r2SCAN meta-GGA predicts that tetragonal Pd9In2Bi (P4/mmm) has a L* of 84, an a* (CIELAB colour) of 0.00, a b* coordinate in CIELAB colour space of 2 and a CIE 1976 a,b chroma of 2.
r2SCAN meta-GGA predicts that tetragonal NiPdCuAl (I-4m2) has a L* of 80, an a* (CIELAB colour) of 4, a b* coordinate in CIELAB colour space of 0.00 and a CIE 1976 a,b chroma of 4.
r2SCAN meta-GGA predicts that Hf2AuIn (P4/mmm) has a L* of 73, an a* (CIELAB colour) of 6, a b* coordinate in CIELAB colour space of 2 and a CIE 1976 a,b chroma of 6.
r2SCAN meta-GGA predicts that monoclinic La8Zn2Ga (C2/m) has a L* of 85, an a* (CIELAB colour) of 0.00, a b* coordinate in CIELAB colour space of 0.00 and a CIE 1976 a,b chroma of 0.00.
r2SCAN meta-GGA predicts that Nb5Cr4Fe (P4/mmm) has a L* of 82, an a* (CIELAB colour) of -1, a b* coordinate in CIELAB colour space of 0.00 and a CIE 1976 a,b chroma of 1.
r2SCAN meta-GGA predicts that hexagonal ThRhSn (P-62m) has a L* of 76, an a* (CIELAB colour) of 3, a b* coordinate in CIELAB colour space of 0.00 and a CIE 1976 a,b chroma of 3.
r2SCAN meta-GGA predicts that tetragonal SrIr2GaSi (P4/nmm) has a L* of 78, an a* (CIELAB colour) of 2, a b* coordinate in CIELAB colour space of 4 and a CIE 1976 a,b chroma of 4.
r2SCAN meta-GGA predicts that tetragonal Ba2Au4Sn3Ge (P-4m2) has a L* of 78, an a* (CIELAB colour) of 2, a b* coordinate in CIELAB colour space of 6 and a CIE 1976 a,b chroma of 6.
r2SCAN meta-GGA predicts that tetragonal Ba2AuZn4Al3 (P-4m2) has a L* of 81, an a* (CIELAB colour) of 3, a b* coordinate in CIELAB colour space of 6 and a CIE 1976 a,b chroma of 7.
r2SCAN+rVV10 predicts that Ag2SiTe3 (Imm2) has a L* of 63, an a* (CIELAB colour) of -2, a b* coordinate in CIELAB colour space of 0.00 and a CIE 1976 a,b chroma of 2.
r2SCAN meta-GGA predicts that trigonal Co2AlSi2 (P-3m1) has a L* of 68, an a* (CIELAB colour) of 3, a b* coordinate in CIELAB colour space of 2 and a CIE 1976 a,b chroma of 3.
r2SCAN meta-GGA gives tetragonal Sc2Ru5AlSi2 (P4/mbm) a L* of 73, an a* (CIELAB colour) of -2, a b* coordinate in CIELAB colour space of 0.00 and a CIE 1976 a,b chroma of 2.
r2SCAN meta-GGA predicts that monoclinic La2Mg3Ni2Zn (Cm) has a L* of 82, an a* (CIELAB colour) of -1, a b* coordinate in CIELAB colour space of 1 and a CIE 1976 a,b chroma of 1.
r2SCAN meta-GGA predicts that tetragonal Ti2Ni2Pd (P4/mbm) has a L* of 77, an a* (CIELAB colour) of 0.00, a b* coordinate in CIELAB colour space of -5 and a CIE 1976 a,b chroma of 5.
r2SCAN meta-GGA predicts that CaLaIrCu (Amm2) has a L* of 78, an a* (CIELAB colour) of -2, a b* coordinate in CIELAB colour space of 10 and a CIE 1976 a,b chroma of 10.
r2SCAN+rVV10 predicts that Bi4Te5Se (C2/m) has a L* of 79, an a* (CIELAB colour) of 3, a b* coordinate in CIELAB colour space of -4 and a CIE 1976 a,b chroma of 5.
r2SCAN meta-GGA gives CsCl-type ScPt a L* of 79, an a* (CIELAB colour) of -7, a b* coordinate in CIELAB colour space of 49 and a CIE 1976 a,b chroma of 50.
r2SCAN meta-GGA predicts that tetragonal Ru2HfGa (P4/mmm) has a L* of 75, an a* (CIELAB colour) of -2, a b* coordinate in CIELAB colour space of -1 and a CIE 1976 a,b chroma of 2.
r2SCAN meta-GGA predicts that HfNbNi2Si4 (P4mm) has a L* of 77, an a* (CIELAB colour) of 0.00, a b* coordinate in CIELAB colour space of 3 and a CIE 1976 a,b chroma of 3.
r2SCAN meta-GGA predicts that tetragonal CaCoRuC2 (I-4m2) has a L* of 69, an a* (CIELAB colour) of 2, a b* coordinate in CIELAB colour space of 2 and a CIE 1976 a,b chroma of 3.
r2SCAN+rVV10 gives orthorhombic CaPdBi2 (Cmcm) a L* of 76, an a* (CIELAB colour) of 3, a b* coordinate in CIELAB colour space of 1 and a CIE 1976 a,b chroma of 3.
r2SCAN meta-GGA gives CuZn3 (P63/mmc) a L* of 80, an a* (CIELAB colour) of -7, a b* coordinate in CIELAB colour space of -10 and a CIE 1976 a,b chroma of 12.
r2SCAN meta-GGA gives rhombohedral ScMg2Au4Zn (R-3m) a L* of 85, an a* (CIELAB colour) of 1, a b* coordinate in CIELAB colour space of 1 and a CIE 1976 a,b chroma of 1.
r2SCAN meta-GGA gives orthorhombic Ni2Rh2GeSi (Pmc21) a L* of 75, an a* (CIELAB colour) of 4, a b* coordinate in CIELAB colour space of 3 and a CIE 1976 a,b chroma of 5.
r2SCAN meta-GGA predicts that Ca3Ga3Si (C2/m) has a L* of 75, an a* (CIELAB colour) of 2, a b* coordinate in CIELAB colour space of -1 and a CIE 1976 a,b chroma of 2.
r2SCAN+rVV10 predicts that cubic YbPo (Fm-3m) has a L* of 55, an a* (CIELAB colour) of 1, a b* coordinate in CIELAB colour space of -9 and a CIE 1976 a,b chroma of 9.
r2SCAN meta-GGA gives tetragonal Pt5SnGe (P4/mmm) a L* of 82, an a* (CIELAB colour) of 1, a b* coordinate in CIELAB colour space of 0.00 and a CIE 1976 a,b chroma of 1.
r2SCAN+rVV10 gives tetragonal La5RuTe4 (I4/m) a L* of 64, an a* (CIELAB colour) of 3, a b* coordinate in CIELAB colour space of -2 and a CIE 1976 a,b chroma of 4.
r2SCAN meta-GGA gives cubic La4ON3 (Pm-3m) a L* of 49, an a* (CIELAB colour) of -2, a b* coordinate in CIELAB colour space of -2 and a CIE 1976 a,b chroma of 3.
r2SCAN meta-GGA predicts that tetragonal NiAl2 (I4/mmm) has a L* of 75, an a* (CIELAB colour) of 1, a b* coordinate in CIELAB colour space of 15 and a CIE 1976 a,b chroma of 15.
r2SCAN meta-GGA predicts that tetragonal NiRh3 (P4/mmm) has a L* of 91, an a* (CIELAB colour) of 0.00, a b* coordinate in CIELAB colour space of 2 and a CIE 1976 a,b chroma of 2.
r2SCAN meta-GGA predicts that hexagonal LaMg6Ag4 (P-6m2) has a L* of 85, an a* (CIELAB colour) of 6, a b* coordinate in CIELAB colour space of 7 and a CIE 1976 a,b chroma of 9.